| crystal | space group | system | functional | remark | result |
|---|---|---|---|---|---|
| NbSSe | Pm | Bi substituting for Nb (next to 2 S and 4 Se), 8.33% Bi | vdW-DF-cx | - | D(E) averaged from about 0.4 eV below to about 0.4 eV above EF 0.553 states/eV per atom |
| In2MnFeO6 | No. 187 | - | GGA-PBE | not the ground state | D(E) averaged from about 0.4 eV below to about 0.4 eV above EF 0.201 states/eV per atom; near-EF spin polarization -10.23 %; maximum local spin moment 3.654 Bohr magnetons |
| YAl2 (yttrium dialuminide) | No. 227 | Pb substituting for Al, 1 in 16 | r²SCAN | - | D(E) averaged from about 0.4 eV below to about 0.4 eV above EF 0.409 states/eV per atom |
| HfMoSi2C4 | No. 156 | - | LAK | - | D(E) averaged from about 0.4 eV below to about 0.4 eV above EF 0.230 states/eV per atom |
| Pt3Al7 | No. 229 | - | r²SCAN | doubtful: the k-mesh, or the interpolation on it, may be too coarse | D(E) averaged from about 0.4 eV below to about 0.4 eV above EF 0.236 states/eV per atom |
| ordered W0.5Mo0.5N | No. 8 | - | r²SCAN+rVV10 | - | D(E) averaged from about 0.4 eV below to about 0.4 eV above EF 0.439 states/eV per atom |
| Ta3B4 | No. 71 | - | r²SCAN | - | D(E) averaged from about 0.4 eV below to about 0.4 eV above EF 0.260 states/eV per atom |
| Ti2WSi6 | No. 21 | - | r²SCAN | - | D(E) averaged from about 0.4 eV below to about 0.4 eV above EF 0.280 states/eV per atom |
| rock-salt TiN | Fm-3m | neutral N vacancy, 32-atom cell | GGA-PBE | - | D(E) averaged from about 0.4 eV below to about 0.4 eV above EF 0.413 states/eV per atom |
| SnPtSe4 | No. 164 | P substituting for Se (next to 3 Pt), 25% P | optB88-vdW | - | D(E) averaged from about 0.4 eV below to about 0.4 eV above EF 0.323 states/eV per atom |
| Al2NP | No. 166 | - | GGA-PBE | - | D(E) averaged from about 0.4 eV below to about 0.4 eV above EF 0.195 states/eV per atom |
| Nb2MoSi6 | No. 21 | - | optB88-vdW | - | D(E) averaged from about 0.4 eV below to about 0.4 eV above EF 0.308 states/eV per atom |